Simulation summary

rhombohedral Ga₄HgP₄Se(11-20) slab in R3m, no. 160, 7.8 Å film / HISS+SOC / computed min. direct gap 2.675 eV
tetragonal Ga₂GeTe(110) slab in I-42d, no. 122, 12.6 Å film / HSE06 hybrid DFT / computed min. direct gap 1.305 eV
rhombohedral Hg₂Se₂Te₃Zn₃(11-20) slab in R3m, no. 160, 6.5 Å film / HISS / computed min. direct gap 2.185 eV
orthorhombic CaPb₄S₅(100) slab in Immm, no. 71, 8.3 Å film / HSEsol / computed min. direct gap 2.293 eV
monoclinic HKO in P2₁/c, no. 14 / GGA-PBEsol / computed min. direct gap 3.907 eV
ordered Mg₀.₅Hg₀.₅S, (010) film, about 9 Å thick (on the ordered crystal's own axes), with Pb for the outermost Hg / PBEsol+U / computed min. direct gap 1.656 eV
CdHg4S2Se3 in Imm2, (100) surface, 4.3 Å film / r2SCAN meta-GGA / computed min. direct gap 1.420 eV
rhombohedral AuBa₂P(11-20) slab in R-3m, no. 166, 4.6 Å film / HSE06 hybrid DFT / computed min. direct gap 1.732 eV
Cd3ZnSTe3 in R3m, (11-20) surface, 8.8 Å film / HSE06 hybrid DFT / computed min. direct gap 2.265 eV
orthorhombic Al₄As₄GaP(100) slab in Imm2, no. 44, 6.0 Å film / HSE06 hybrid DFT / computed min. direct gap 1.222 eV
SrYAuSe3 in P21/m, (010) surface, 10.2 Å film / r2SCAN meta-GGA / computed min. direct gap 1.623 eV
Ge6SiC in R3m, (11-20) surface, 7.6 Å film / HISS / computed min. direct gap 0.893 eV
trigonal Al₃AsGaSb₃ in P3m1, no. 156 / HSE06 hybrid DFT / computed min. direct gap 0.203 eV
BaMg2FeH8 in P-3m1, (10-10) surface, 3.9 Å film / HISS / computed min. direct gap 4.425 eV
monoclinic CdMg₂O₃(010) slab in Cc, no. 9, 15.1 Å film / HISS / computed min. direct gap 4.100 eV
rock-salt SnSe in Fm-3m, (110) surface, 8.4 Å film / HSE03 / computed min. direct gap 1.007 eV [experimental value: bulk SnSe (Pnma): smallest direct gap 1.3 eV]
monoclinic AgBaBiSe₃(010) slab in P2₁/m, no. 11, 4.3 Å film / HISS / computed min. direct gap 2.656 eV
tetragonal AsNaO₄Zn in I-4, no. 82 / r2SCAN meta-GGA / computed min. direct gap 3.862 eV
In3AlO6 in P-6m2, (11-20) surface, 5.1 Å film / HSE06 hybrid DFT / computed min. direct gap 2.582 eV
rhombohedral AlAsSeZn in R3m, no. 160 / LAK / computed min. direct gap 2.456 eV
tetragonal BeNaP in P4/nmm, no. 129 / sX-LDA / computed min. direct gap 1.926 eV / hole effective mass m_h* harmonically averaged over directions 0.351 m_0
BiAlO3, (001) film, about 10 Å thick (on the ordered crystal's own axes), with Y for the outermost Bi / HISS+SOC / computed min. direct gap 4.363 eV
GaVO4 in Cmcm, (110) surface, 9.2 Å film / SOGGA / computed min. direct gap 0.531 eV
MgLaCuP2 in P3m1, (11-20) surface, 8.2 Å film / r2SCAN meta-GGA / computed min. direct gap 1.339 eV